Calculated properties

[PBEsol] Pt2AuSn4 (#166): density of states N(E) averaged over approximately EF ± 0.2 eV = 0.321 states/eV per atom, modulus of rigidity (Hill average) = 28.94 GPa, Young's modulus (Voigt–Reuss–Hill average) = 79.74 GPa, elastic stiffness constant C11 = 145.5 GPa, elastic stiffness constant C12 = 96.48 GPa, elastic stiffness constant C13 = 73.35 GPa
[HSE06] (001)-oriented PtGeSb surface (#14), 11.7 Å film: density of states N(E) averaged over approximately EF ± 0.2 eV = 0.224 states/eV per atom
[HSE06] (10-10)-oriented AgTlO2 surface (#166), 9.9 Å film: density of states N(E) averaged over approximately EF ± 0.2 eV = 0.387 states/eV per atom
[HSE06] (110)-oriented SrLaAuGe surface (#216), 7.9 Å film: density of states N(E) averaged over approximately EF ± 0.2 eV = 0.164 states/eV per atom